{"formula": "Mo₂MgO₄", "sg": "Fd3̄m", "xc": "r²SCAN+U, with HSE06's ε∞", "static ε_r": 9.3}
{"formula": "Na₂LiMnCO₇P", "sg": "P1", "xc": "r²SCAN+U, with HSE06's ε∞", "static ε_r": 7.4}
{"formula": "B3 MgS", "xc": "r²SCAN+rVV10", "static ε_r": 6.2, "measured": "MgS (rock salt, Fm-3m): static permittivity = 11"}
{"formula": "Sr3Ga2O6", "sg": "I4/mmm", "xc": "r²SCANh", "static ε_r": 14.7}
{"formula": "AlGeO3", "sg": "P-31m", "xc": "r²SCANh", "static ε_r": 7.6}
{"formula": "Ge(TeO3)2", "sg": "P21/c", "xc": "r²SCANh", "static ε_r": 7.8}
{"formula": "HfMgO₃", "sg": "R3̄", "xc": "r²SCAN", "static ε_r": 13.9}
{"formula": "AgTmS₂", "sg": "I4₁md", "xc": "r²SCANh", "static ε_r": 19.1}
{"formula": "brownmillerite Al₂Ca₂O₅", "xc": "r²SCAN", "static ε_r": 11.6}
{"formula": "Ca3UO6", "sg": "R-3", "xc": "HSE06", "static ε_r": 9.6}
{"formula": "HgBa₂O₂Cl₂", "sg": "C2/m", "xc": "HSEsol", "static ε_r": 10.4}
{"formula": "ZrWO4", "sg": "P2/c", "xc": "r²SCAN+U, with HSE06's ε∞", "static ε_r": 21.6}
{"formula": "Sc₂O₃", "sg": "R3̄c", "xc": "PBE0", "static ε_r": 17.7, "measured": "Sc2O3 (phase not stated): static permittivity = 14 (single crystal, 298 K, 50 Hz to 50 kHz)"}
{"formula": "baddeleyite (ZrO₂)", "xc": "r²SCAN", "static ε_r": 20.1, "measured": "static permittivity = 25 (monoclinic)"}
{"formula": "beta-MoMgO₄", "xc": "r²SCAN", "static ε_r": 7.1, "measured": "static permittivity = 7.07 (ceramic, microwave frequency)"}
{"formula": "Au₂BaGeSe₄", "sg": "C222₁", "xc": "r²SCAN+rVV10", "static ε_r": 12.7}
{"formula": "BaGeTeO6", "sg": "P312", "xc": "r²SCAN", "static ε_r": 9.7}
{"formula": "GaBiTeO₆", "sg": "P312", "xc": "PBEsol", "static ε_r": 23.7}
{"formula": "Mg₃Se₂S", "sg": "Cc", "xc": "HSE06", "static ε_r": 6.6}
{"formula": "double perovskite TaAlCa₂O₆", "xc": "r²SCANh", "static ε_r": 20.8, "measured": "Ca(Al0.5Ta0.5)O3 (alloy, perovskite, P21/c): static permittivity = 20 (ceramic, microwave frequency)"}
{"formula": "2H-AlAgO₂", "xc": "HSE06", "static ε_r": 9.7}
{"formula": "SrTeO₄", "sg": "Pbcn", "xc": "r²SCANh", "static ε_r": 9.0}
{"formula": "ilmenite-type ZnGeO₃", "sg": "R3̄", "xc": "r²SCAN", "static ε_r": 14.1}
{"formula": "perovskite LuLaO₃", "xc": "r²SCANh", "static ε_r": 30.7, "measured": "static permittivity = 22 (perovskite, single crystal)"}